DFT results

crystal  space group  case  theory  remark  result
InGa₂SbN₄  R3m, #160  -  HSE06  -  density of electronic states g(E) within roughly 0.2 eV on either side of the Fermi level 0.200 states/eV per atom
Ru3ZrSi2  P-3m1  -  SCAN+rVV10  -  cell volume per atom 13.7 Å^3/atom
NaYW₂O₈  I4̄, #82  -  GGA-PBEsol  -  Hill-averaged shear modulus G_H 28.81 GPa; polycrystalline Young's modulus (Hill) 77.39 GPa; single-crystal elastic constant C11 148.7 GPa; single-crystal elastic constant C12 68.48 GPa; single-crystal elastic constant C13 45.96 GPa
Pb2O3  P21/c  +3% uniaxial strain along [100]  r²SCAN  -  ΔE vs. the undeformed cell 4.788 meV atom⁻¹; uniaxial tensile stress (negative in compression) 3.231 GPa
Sb₃GaSeS₃Te₂  Cm, #8  -  rVV10  -  orientationally averaged effective hole mass (harmonic average) 0.454 m0; highest Gamma-point phonon wavenumber of the calculated cell 265.0 1/cm; energy of mixing ΔE_mix (reference states: Sb₃GaSe₄Te₂ and Sb₃GaS₄Te₂, both in space group Cm) -2.880 meV atom⁻¹
CrCdInF₆  P312, #149  -  LDA  doubtful: it relaxed to a cell whose proportions differ from the given one's by over 8%  highest spin moment of any atom 2.949 μB
CaMg₂NP  P4/mmm, #123  -  GGA-PBEsol  -  extinction coefficient k at 193 nm 1.805
LaIrGe2Si  I4mm  -  GGA-PBEsol  -  ρ(300 K) 22.6 μΩ cm
Ti2MoZn3  P4/mmm  -  r²SCAN  -  ρλ along the c-axis 19.15 10⁻¹⁶ Ω m²
VFeRhPt  Pmmm, #47  uniaxially strained by -0.5% along [001]  GGA-PBEsol  doubtful  computed band-gap energy 0.00 eV
Hg6S2TeSe3  P1  -  PET-MAD-S 1.6 (machine-learned potential)  -  Hill-averaged shear modulus G_H 13.00 GPa; polycrystalline Young's modulus (Hill) 35.73 GPa; highest Gamma-point phonon wavenumber of the calculated cell 249.2 1/cm; energy of mixing ΔE_mix (reference states: Hg₃SSe₂ and Hg₃STe₂, both in space group Cc) 3.511 meV atom⁻¹; Poisson's ratio (Hill) 0.374; longitudinal acoustic velocity (polycrystalline average) 2.900 km/s
Au₂HgCl₃I  P1, #1  -  DD-r²SCANH  -  computed E_g (direct) 3.093 eV